Calculations on CsFeMo2O8 [P-3] with DFT (PBEsol) (remark: not the ground state) yield a calculated largest Eg near the Fermi energy of 0.871 eV and a calculated energy separation between the highest filled and lowest empty states of 0.871 eV. Calculations on a P substitutional on Se (site 2 of 2) in CdZnSeTe [I2_12_12_1] (1 of 8 replaced) with PET-OMat-S (machine-learned potential) yield a ΔE_sub of 1.30 eV. Calculations on a (001) surface slab of TiCo (~8 Å thick, outermost Co replaced by Ni) with DFT (r2SCAN) yield a work function of 4.25 eV. Calculations on a neutral Sn vacancy (4-fold site) in BaSn4Sb2 [R-3m] (28-atom cell) with MS0 (remark: doubtful) yield a density of states within about 0.4 eV of the Fermi energy of 0.403 states/eV per atom.